| formula | space group | method | BSE absorption cross-section at the first F K-edge peak [Mb] |
|---|---|---|---|
| nitrogen oxide trifluoride | #186 | the Bethe-Salpeter equation for an X-ray absorption spectrum (on r2SCAN's bands) | 4.460 |
| dithionitronium hexafluoroarsenate | #12 | the Bethe-Salpeter equation for an X-ray absorption spectrum (on r2SCAN's bands) | 1.855 |